First-principles data

compound  space group  case  theory  remark  result
4H-silicon carbide  -  copper substituting for silicon, lowest-energy configuration for each charge state  HSE06  not checked against measurements  Ω_rel at q = 0 3.4 Å3; slope of the defect formation energy versus biaxial strain in the (001) plane (tensile positive) for charge state 0 -89 meV/%; strain derivative of the defect formation energy under uniaxial tension along [100], charge state 0 -35 meV/%
bixbyite indium oxide  -  defect pair of germanium substituting for indium and the fluorine interstitial, lowest-energy configuration for each charge state  HSE06  not checked against measurements  Ω_rel at q = 0 -4.3 Å3; lower bound over defect orientations of the formation energy change per unit tensile biaxial strain in the (001) plane, defect charge 0 33 meV/%; max. slope of formation energy vs. (001) biaxial tensile strain across orientational variants of the defect, charge 0 64 meV/%; strain sensitivity of the defect formation energy under [110] uniaxial tensile stress, signed minimum over orientations (q = 0) -35 meV/%; highest slope of formation energy vs. tensile strain among defect orientations, uniaxial stress along [110], charge 0 61 meV/%
wurtzite AlN  P63mc  O on N's site next to a vacancy of N, in its lowest form at each charge  DD-r2SCAN  not checked against measurements  relaxation volume at charge +1, Fermi level at the top of the valence band -1.1 Å3; relaxation volume (charge state +1, electron reservoir at the CBM) 5.9 Å3; gradient of formation energy against tensile biaxial strain, (001) plane, charge +1, p-type limit (EF at VBM) 139 meV/%; rate of change of the formation energy with uniaxial-stress tensile strain along [100], q = +1, Fermi energy at the valence band edge, lowest value over orientations 32 meV/%; formation energy change per unit tensile strain under [100] uniaxial stress, highest value over orientations, q = +1, EF at the valence band maximum 84 meV/%
monoclinic gallium oxide  -  defect pair of aluminum substituting for gallium and a native oxygen interstitial, lowest-energy configuration for each charge state  r2SCAN  not checked against measurements  relaxation volume at charge -2, Fermi level at the top of the valence band 6.4 Å3; relaxation volume (charge state -2, electron reservoir at the CBM) -8.1 Å3; gradient of formation energy against tensile biaxial strain, (001) plane, charge -2, p-type limit (EF at VBM) -40 meV/%; formation energy strain slope, uniaxial tension ∥ [100], q = -2, EF − E_VBM = 0 110 meV/%
wurtzite ZnO  P63mc  Cu on Zn's site next to Li on Zn's site, in its lowest form at each charge  HSE06  not checked against measurements  Ω_rel at q = 0 -3.3 Å3; slope of the defect formation energy versus biaxial strain in the (001) plane (tensile positive) for charge state 0 24 meV/%; strain sensitivity of the defect formation energy under [100] uniaxial tensile stress, signed minimum over orientations (q = 0) -1 meV/%; highest slope of formation energy vs. tensile strain among defect orientations, uniaxial stress along [100], charge 0 22 meV/%
hexagonal gallium nitride  -  sodium interstitial, ground-state configuration along the migration path  PBEsol  not checked against measurements  relaxation volume at charge +1, Fermi level at the top of the valence band 11.0 Å3; relaxation volume (charge state +1, electron reservoir at the CBM) 16.6 Å3
iridium (Ir)  Fm-3m  one oxygen atom captured by a single vacancy, O coordinated by 3 Ir  r2SCAN  rough, from a coarse k-mesh  relaxation volume ΔV_rel 0.5 Å3
polar orthorhombic hafnium oxide  Pca2_1  defect pair of nitrogen substituting for oxygen and an oxygen vacancy, lowest-energy configuration for each charge state  r2SCAN  not checked against measurements  relaxation volume at charge +1, Fermi level at the top of the valence band 1.4 Å3; relaxation volume (charge state +1, electron reservoir at the CBM) 3.2 Å3; gradient of formation energy against tensile biaxial strain, (001) plane, charge +1, p-type limit (EF at VBM) 36 meV/%; formation energy strain slope, uniaxial tension ∥ [100], q = +1, EF − E_VBM = 0 8 meV/%